Simulation summary

At the r2SCAN meta-GGA level, an O atom (bonded to 1 In, 1 Ga and 1 Zn at 1.84 to 2.11 Å) in low-density a-InGaZnO₄ (ρ = 5.24 g/cm³) (quenched structure 1, no defects) (remark: such values missed their lab check; a learned potential made the glass) shows a ¹⁷O quadrupolar coupling constant C_Q of 4.79 MHz and a quadrupolar asymmetry of 0.08.